DFT results

We ran HSE06-D3(BJ)//r2SCAN+rVV10 with a ωB97M-V cluster correction on the etch step (*O)3Si(NH2) + HF(g) + H2O(g) → (*O)2SiF(NH2) + *OH + H2O(g) (HF breaking the Si-O back bond, with H2O as the proton's relay) on low-cristobalite SiO2(101) with 4.9 NH2 per square nanometre (computational cell spanning 1.63 nm² in the surface plane) (remark: r2SCAN+rVV10 missed its lab check on barriers; a better way to the gas may need less; a lower path may exist; the surface is metastable, as it has a lower form) and found that its overall Ea (max. rise from any state to a later one, incl. desorption) is 1.70 eV.